O vacancy with 2 added F atoms near the amorphous ZrO<sub>2</sub>/amorphous SiO<sub>2</sub> interface, 0.3 Å into the a-ZrO<sub>2</sub> from interface 1 by HSE06 (remark: one site in one model; not checked against measurements) → binding energy of 2 F atoms relative to separate interstitials 4.9 Å into amorphous SiO<sub>2</sub> (positive if bound), Fermi level at the amorphous ZrO<sub>2</sub> conduction-band edge 1.98 eV